LiSrAl3N4 (P-1): theory against experiment

Band gap
- experiment: 4.7 eV (optical gap)
- calculated, r²SCANh: 4.14 eV
- calculated, HSE06+D3: 4.11 eV
- calculated, RPBE: 2.98 eV
- calculated, PBE0, on the r²SCAN structure: 4.82 eV
- calculated, LDA: 2.84 eV
- calculated, r²SCAN+D4: 3.46 eV
- calculated, PBE: 2.92 eV
- calculated, HSE06: 4.09 eV
- calculated, PBE0: 4.83 eV
- calculated, rVV10: 2.94 eV
- calculated, LC-ωPBE, on the r²SCAN structure: 9.23 eV
- calculated, vdW-DF-cx: 2.90 eV
- calculated, rev-vdW-DF2: 2.92 eV
- calculated, PBEsol: 2.82 eV

Density
- experiment: 3.67 g/cm³ (Eu2+-activated phosphor)
- calculated, r2SCAN: 3.72 g/cm³